Simulation summary

| Crystal | Symmetry | Case | Method | Remark | Lattice heat conductivity for 1 × 10¹⁷ defects per cubic centimetre at room temperature [W/m·K] | κ_L at room temperature with 1 × 10¹⁸ defects/cm³ [W/m·K] | κ_lat(300 K) at a defect concentration of 1×10¹⁹ cm⁻³ [W/m·K] | Lattice thermal conductivity (LTC) with 1 × 10^20 defects/cm^3 at room temperature [W/m·K] | Lattice thermal conductivity at room temperature for a defect concentration of 1 × 10²¹ cm⁻³ [W/m·K] |
|---|---|---|---|---|---|---|---|---|---|
| 4H-SiC | P63mc | Cr on Si's site, 4H polytype, hexagonal (h) Si site, neutral, 2 unpaired electrons, averaged over directions | r2SCAN + T-matrix and Boltzmann transport | this method missed its lab check; leaves out scattering by the defect's spin or reorientation | 428 | 422 | 377 | 248 | 119 |